DFT results

[MACE-MPA-0 (machine-learned potential)] FeRh2Al4 in I4/mmm: lowest optical phonon at the zone centre (negative if imaginary) = 89.67 cm⁻¹
[DFT (PBEsol)] Rh₇Co in #225 (remark: not the ground state): lowest optical phonon at the zone centre (negative if imaginary) = 116.7 cm⁻¹
[SevenNet-0 (machine-learned potential)] MnCo₄Pd in #10: lowest optical phonon at the zone centre (negative if imaginary) = 57.01 cm⁻¹
[DFT (PBEsol)] ordered Ta₀.₅Nb₀.₅As in #44, -1.2% biaxial strain in the (001) plane: lowest optical phonon at the zone centre (negative if imaginary) = 135.4 cm⁻¹
[rVV10] C7H7NO3Te in P-1: lowest optical phonon at the zone centre (negative if imaginary) = 49.29 cm⁻¹
[DFT (PBEsol)] Nb₃AlN₂ in #194: lowest optical phonon at the zone centre (negative if imaginary) = 58.54 cm⁻¹
[PET-MAD-S 1.6 (machine-learned potential)] Ga3Al2P4Bi in R3m: lowest optical phonon at the zone centre (negative if imaginary) = 37.78 cm⁻¹
[DFT (PBEsol)] rock salt RbF in #225, -1% uniaxial strain along [110]: lowest optical phonon at the zone centre (negative if imaginary) = 145.5 cm⁻¹, mean electronic relative permittivity = 2.146, long-wavelength refractive index (mean over directions) = 1.465 [measured: unstrained RbF (Fm-3m): electronic permittivity = 1.93 (square of refractive index); unstrained RbF (cubic, Fm-3m): refractive index = 1.396 (at 589 nm)]
[MACE-MPA-0 (machine-learned potential)] MoInO₄ in #65: lowest optical phonon at the zone centre (negative if imaginary) = 91.76 cm⁻¹
[SevenNet-0 (machine-learned potential)] NaO2Cl in Cmcm (remark: doubtful: it relaxed to a cell whose proportions differ from the given one's by over 8%): lowest optical phonon at the zone centre (negative if imaginary) = -56.24 cm⁻¹
[DFT (r2SCAN)] ordered Sn₀.₅GeSi₁.₅N₄ in #9: lowest optical phonon at the zone centre (negative if imaginary) = 106.1 cm⁻¹, mean electronic relative permittivity = 4.513, long-wavelength refractive index (mean over directions) = 2.124
[MACE-MPA-0 (machine-learned potential)] ScPtSi in #109: lowest optical phonon at the zone centre (negative if imaginary) = 69.85 cm⁻¹
[MACE-MPA-0 (machine-learned potential)] Pd₅Si₂ in #15: lowest optical phonon at the zone centre (negative if imaginary) = 50.57 cm⁻¹
[MACE-MPA-0 (machine-learned potential)] Au₂InSn in #166 (remark: doubtful: it relaxed to a cell whose proportions differ from the given one's by over 8%): lowest optical phonon at the zone centre (negative if imaginary) = 67.40 cm⁻¹
[r2SCAN+D3(BJ)] C4H4O2 in P-1, at 2 GPa: lowest optical phonon at the zone centre (negative if imaginary) = 87.12 cm⁻¹
[hybrid DFT (HSE06)] Zr₃NbCN₃ in #123: lowest optical phonon at the zone centre (negative if imaginary) = 184.0 cm⁻¹